Computed values

According to PET-OMAD-S (machine-learned potential), Cu2NbS6Ta in Pmc21 has a lowest q = 0 optical phonon frequency ν_opt (minus sign if imaginary) of 31.58 cm^-1.
According to PET-MAD-S 1.6 (machine-learned potential), ordered Sc0.8In0.2N in C2/m has a lowest q = 0 optical phonon frequency ν_opt (minus sign if imaginary) of 140.8 cm^-1.
At the EAM (force field) level, Fe2Ni4PdPt in Amm2 shows a lowest q = 0 optical phonon frequency ν_opt (minus sign if imaginary) of 83.48 cm^-1.
At the SevenNet-l3i5+D3(BJ) (machine-learned potential) level, orthorhombic tridymite (SiO2) in C2221 shows a lowest q = 0 optical phonon frequency ν_opt (minus sign if imaginary) of 54.01 cm^-1.
According to AM05, ordered Sn0.125Si0.875 in P-43m ((001) in-plane biaxial strain of +1%, no out-of-plane cell relaxation) has a lowest q = 0 optical phonon frequency ν_opt (minus sign if imaginary) of 94.27 cm^-1.
According to SevenNet-l3i5+D3(BJ) (machine-learned potential), In5GaSe5S in P3m1 has a lowest q = 0 optical phonon frequency ν_opt (minus sign if imaginary) of 13.77 cm^-1.
At the SevenNet-l3i5 (machine-learned potential) level, Li2TaNbO6 in Fm-3m shows a lowest q = 0 optical phonon frequency ν_opt (minus sign if imaginary) of -231.2 cm^-1.
According to PBE+D4, BaMgSe2 in R-3m (at a pressure of 6 GPa) (remark: doubtful) has a lowest q = 0 optical phonon frequency ν_opt (minus sign if imaginary) of 120.7 cm^-1.
At the PBE+D3(BJ) level, ordered GaTe0.5Se0.5 in R3m shows a lowest q = 0 optical phonon frequency ν_opt (minus sign if imaginary) of 49.26 cm^-1.
According to PET-OMat-S (machine-learned potential), cubic PbZrO3 in Pm-3m (at 6 GPa) has a lowest q = 0 optical phonon frequency ν_opt (minus sign if imaginary) of -130.2 cm^-1.
According to Stillinger-Weber (force field), ordered Cd0.5Hg0.5S in P3m1 ((0001) in-plane biaxial strain of +0.75%) has a lowest q = 0 optical phonon frequency ν_opt (minus sign if imaginary) of 74.28 cm^-1.
According to r2SCAN+rVV10, Hf3Zr2Se10 in P-3m1 has a lowest q = 0 optical phonon frequency ν_opt (minus sign if imaginary) of 12.54 cm^-1.